HSE predicts that Br$_{4}$Cl$_{2}$NiRb$_{2}$ (I4/mmm) has a calculated direct band gap of 1.051 eV.
r²SCAN predicts that CoFe$_{8}$ (I4/mmm) has a DOS near E$_{F}$ (about ±0.4 eV) of 0.612 states/eV per atom, a spin polarisation in the vicinity of the Fermi level of -55.86 % and a largest single-site spin moment (m$_{max}$) of 2.833 Bohr magnetons.
GGA-PBEsol predicts that Cl$_{2}$HfTe$_{2}$ (C2/m) has a DOS near E$_{F}$ (about ±0.2 eV) of 0.200 states/eV per atom.
HSE predicts that a neutral Co monovacancy in AlCoCu$_{6}$ (P4/mmm) (32-atom cell, μ$_{i}$ = μ$_{i}$(pure element)) (remark: doubtful: it includes the strain energy of another functional's geometry) has a defect formation enthalpy ΔH$_{f}$ of 1.17 eV.
HSEsol gives TiCu8 (I4/mmm) a DOS near E$_{F}$ (about ±0.4 eV) of 0.469 states/eV per atom.
GGA-PBEsol gives LuSc5Se4S4 (P-1) a V/N of 20.8 Å³/atom.
r2SCAN+D3(BJ) gives Ga$_{3}$InSSe$_{2}$Te (Pm) an electron effective mass of 0.18 m₀.
HSE gives neutral antisite K on the Au sublattice in AuKRbSb (Ama2) (32-atom cell, μ$_{i}$ = μ$_{i}$(pure element)) (remark: doubtful: it includes the strain energy of another functional's geometry) a defect formation enthalpy ΔH$_{f}$ of 1.31 eV.
r²SCAN predicts that a (100)-oriented surface of BaNa$_{2}$Se$_{4}$Si (I$\bar{4}$2m) (3.7 Å thick film) has an ionisation energy of 5.65 eV.
DD-RSH-CAM predicts that a neutral Sc monovacancy in BiO$_{3}$Sc (R$\bar{3}$) (cell size N$_{atoms}$ = 30) has a calculated HOMO-LUMO gap of 1.768 eV, a total magnetic moment per cell of 1 Bohr magnetons and a largest single-site spin moment (m$_{max}$) of 0.217 Bohr magnetons.
r2SCAN+SOC predicts that SrPtGa3 (Cmcm) has a DOS near E$_{F}$ (about ±0.2 eV) of 0.286 states/eV per atom.
PET-OMat-S+D3(BJ) (machine-learned potential) gives a substitutional Na impurity at the Zr site in ordered Hf$_{0.5}$Zr$_{0.5}$Zn (P4/mmm) (1 of 8 replaced) a substitution energy of 1.54 eV.
r²SCAN gives F$_{3}$Ir$_{2}$O$_{2}$ (C2/c) a V/N of 11.3 Å³/atom.
GGA-PBEsol predicts that Hg substituting for Zn (next to 7 Cu, 1 Pt and 6 Zn) in PtCu2Zn3 (P-3m1) (1 in 18) has a substitution energy of 0.65 eV.
AM05 gives Ga2GeS (I-42d) a V/N of 22.0 Å³/atom.
HSE gives neutral antisite Pt on the S sublattice in HfPtS$_{2}$Se$_{2}$ (P$\bar{3}$m1) (24-atom cell, μ$_{i}$ = μ$_{i}$(pure element)) (remark: doubtful: it includes the strain energy of another functional's geometry) a defect formation enthalpy ΔH$_{f}$ of 1.86 eV.
rVV10 predicts that an atomically thin sheet of HfS$_{6}$TiZr (Cm) (1 layer thick) has a cleavage energy of 0.38 J/m2.
HSE gives a neutral H interstitial in VWIr2 (P4/mmm) (32-atom cell, from the pure elements) (remark: doubtful: it includes the strain energy of another functional's geometry) a defect formation enthalpy ΔH$_{f}$ of -0.06 eV.
MACE-MPA-0 (machine-learned potential) gives a substitutional As impurity at the Ga site in chalcopyrite CuGaTe$_{2}$ (I$\bar{4}$2d) (1 of 8 replaced) a substitution energy of 1.58 eV.
optPBE-vdW gives neutral antisite vanadium on the Se sublattice in a sheet of Se$_{2}$V (V-rich limit, 36-atom supercell) (remark: doubtful: it includes the strain energy of another functional's geometry) a defect formation enthalpy ΔH$_{f}$ of 2.00 eV.
DD-PBE0 predicts that As$_{6}$BGa$_{4}$In (P$\bar{4}$m2) has a calculated width of the largest electronic gap close to E$_{F}$ of 0.656 eV and a calculated HOMO-LUMO gap of 0.656 eV.
r²SCAN gives a substitutional Pt impurity at the Pd site (next to 2 Cu, 2 In and 8 Pd) in CuInPd$_{6}$ (P4/mmm) (1 of 24 replaced) a DOS near E$_{F}$ (about ±0.4 eV) of 0.827 states/eV per atom.
HSE predicts that a (11$\bar{2}$0)-oriented surface of BaMoO$_{6}$Sb (P312) (5.4 Å thick film) (remark: doubtful: the cell's symmetry or starting geometry may have kept it from a lower structure) has a calculated energy gap of 0.66 eV.
r²SCAN predicts that As$_{7}$Cu$_{6}$PbPt$_{2}$Sr$_{4}$ (C2) (closely spaced impurity pair) has a minimum Pb–Pb separation of 3.154 Å.